With PBEsol on HSE06 geometries, we obtain for C on La's site in hexagonal La2O3 (P-3m1) (charge +3, spin 1, about C1 symmetry, nucleus: La with 7 O at 2.35 to 2.77 Å, 2.77 Å from the atom with the most spin) (remark: a lower, rearranged state exists; not fully relaxed; the isotropic part lacks core polarization) an isotropic ¹³⁹La hyperfine coupling a of -8.20 MHz and an axial ¹³⁹La hyperfine coupling b (A∥ = a + 2b) of 0.53 MHz.